Computed values

When Al_Cu-V_Cu pair in Cu₃Al [Pmmn] (with the a axis shorter than b) is calculated with r2SCAN + transition-state theory with r2SCAN vibrations (remark: this method missed its lab check on diffusion in compounds; a lower path may exist), the log10(D_defect,c / cm² s⁻¹) at 300 °C is -11.0.
We ran r2SCAN + transition-state theory with r2SCAN vibrations on a Zr vacancy in ZrSi [Cmcm] (remark: this method missed its lab check on diffusion in compounds; a lower path may exist) and found that its lg D of the migrating defect in the [100] direction (a axis), D in cm² s⁻¹, 300 °C is -30.4.
When V_AlV_Ta in Al₃Ta [I4/mmm] (D022 structure) is calculated with r2SCAN + transition-state theory with r2SCAN vibrations (remark: this method missed its lab check on diffusion in compounds; a lower path may exist), the log10(D_defect,c / cm² s⁻¹) at 300 °C is -32.8.
When the Si adatom on Hf/Si-terminated C49 HfSi2(001) (ideal cut) is calculated with PBEsol + transition-state theory with r2SCAN vibrations (remark: the same calculation in r2SCAN missed its lab check on pure metals' adatoms; a lower path may exist; this ideal face wouldn't be stable in equilibrium), the log₁₀(D⊥ / cm² s⁻¹) of the defect at 300 °C, perpendicular to [100] is -15.6.
We ran r2SCAN + transition-state theory with r2SCAN vibrations on the Si vacancy on Si/Zr-terminated C49 ZrSi2(001) (ideal cut) (remark: this method missed its lab check on pure metals' adatoms; this ideal face wouldn't be stable in equilibrium) and found that its log10 of the defect diffusion coefficient along [100] in cm²/s at 300 °C is -10.5, its log10 surface mass diffusivity δD [cm³/s], stoichiometric crystal, [100] direction, 100 °C is -35.2, its log10 surface mass diffusivity δD [cm³/s], stoichiometric crystal, [100] direction, 300 °C is -26.4 and its log10 surface mass diffusivity δD [cm³/s], stoichiometric crystal, [100] direction, 400 °C is -23.9.
We ran RPBE + transition-state theory with r2SCAN vibrations on the Si adatom on Si-terminated C54 TiSi2(011) (top atoms shifted to the lowest form found in the cut's own cell, with a the shortest axis and c the longest) (remark: the same calculation in r2SCAN missed its lab check on pure metals' adatoms; its lowest form is Si vacancy plus 2 × Si adatom; a lower path may exist; this form of the face wouldn't be stable in equilibrium) and found that its log10 of the defect diffusion coefficient along [1̄00] in cm²/s at 300 °C is -8.5.
When Pd_Al-V_Al pair in Pd₂Al₃ [P3̄m1] is calculated with r2SCAN + transition-state theory with r2SCAN vibrations (remark: this method missed its lab check on diffusion in compounds; its lowest form is 2 × Al vacancy plus Pd interstitial; a lower path may exist), the log10(D_defect,c / cm² s⁻¹) at 300 °C is -12.3.
When the Cu vacancy on Al/Cu-terminated D513 Cu2Al3(11-20) (ideal cut) is calculated with r2SCAN + transition-state theory with r2SCAN vibrations (remark: this method missed its lab check on pure metals' adatoms; this ideal face wouldn't be stable in equilibrium), the log10 of the defect diffusion coefficient along [001] in cm²/s at 300 °C is -12.7, the log10 surface mass diffusivity δD [cm³/s], stoichiometric crystal, [001] direction, 100 °C is -32.5, the log10 surface mass diffusivity δD [cm³/s], stoichiometric crystal, [001] direction, 300 °C is -24.3 and the log10 surface mass diffusivity δD [cm³/s], stoichiometric crystal, [001] direction, 400 °C is -22.1.
We ran RPBE + transition-state theory with r2SCAN vibrations on Pd vacancy in PdAl [P213] (remark: the same calculation in r2SCAN missed its lab check on diffusion in compounds) and found that its lg D of the migrating defect, D in cm² s⁻¹, 300 °C is -16.3.
When the Ru vacancy on Ru/Si-terminated Pnma Ru2Si(010) (ideal cut) is calculated with RPBE + transition-state theory with r2SCAN vibrations (remark: the same calculation in r2SCAN missed its lab check on pure metals' adatoms; a lower path may exist; this ideal face wouldn't be stable in equilibrium), the log₁₀(D⊥ / cm² s⁻¹) of the defect at 300 °C, perpendicular to [100] is -18.5, the log10 [δ_sD_s (cm³/s)] across [100], 100 °C, stoichiometric compound is -45.6, the log10 [δ_sD_s (cm³/s)] across [100], 300 °C, stoichiometric compound is -32.7 and the log10 [δ_sD_s (cm³/s)] across [100], 400 °C, stoichiometric compound is -29.1.
When the Os vacancy on Si-terminated CsCl-type OsSi(111) (ideal cut, lowest-energy termination) is calculated with RPBE + transition-state theory with r2SCAN vibrations (remark: the same calculation in r2SCAN missed its lab check on pure metals' adatoms; a lower path may exist; this ideal face wouldn't be stable in equilibrium), the common logarithm of the diffusion coefficient of the individual defect in cm²/s at 300 °C is -26.5, the log10 of the surface mass-transport diffusivity δD (cm³/s) at 100 °C, stoichiometric crystal is -57.0, the log10 of the surface mass-transport diffusivity δD (cm³/s) at 300 °C, stoichiometric crystal is -41.2 and the log10 of the surface mass-transport diffusivity δD (cm³/s) at 400 °C, stoichiometric crystal is -36.8.
When the aluminum vacancy on the aluminum-terminated (111) face of C15-type Al₂Lu (ideal cut, lowest-energy termination) is calculated with RPBE + transition-state theory with r2SCAN vibrations (remark: the same calculation in r2SCAN missed its lab check on pure metals' adatoms), the common logarithm of the diffusion coefficient of the individual defect in cm²/s at 300 °C is -7.6, the log10 of the surface mass-transport diffusivity δD (cm³/s) at 100 °C, stoichiometric crystal is -30.2, the log10 of the surface mass-transport diffusivity δD (cm³/s) at 300 °C, stoichiometric crystal is -22.7 and the log10 of the surface mass-transport diffusivity δD (cm³/s) at 400 °C, stoichiometric crystal is -20.7.